Q: What does rev-vdW-DF2 give for the reaction Al(CH3CH(CH2)CH3)(iPr-amd)* → Al(iPr-amd)* + CH3CH(CH2)CH3* on Al/Co-terminated CoAl(110) (iPr-amd: N,N'-diisopropylacetamidinate) (remark: this method puts whole depositions too far uphill)?
A: The reaction energy (each species adsorbed separately) is -0.36 eV.

Task: estimate the RPBE//rev-vdW-DF2 result for the reaction RuO(Cp)* → Ru(Cp)* + O* on Ru(10-11) (remark: this method puts whole depositions too far uphill).
Answer: reaction energy (each species adsorbed separately) -0.65 eV

Task: estimate the RPBE//rev-vdW-DF2 result for CC(O)O* dissociation into CO$_2$* and C* on Rh(211) (remark: not checked against measurements).
Answer: reaction energy (each species adsorbed separately) -0.03 eV

Task: estimate the RPBE//rev-vdW-DF2 result for AlH(N(CH$_3$)$_3$)* → Al(N(CH$_3$)$_3$)* + H* on W(110) (remark: this method puts whole depositions too far uphill).
Answer: reaction energy (each species adsorbed separately) -0.22 eV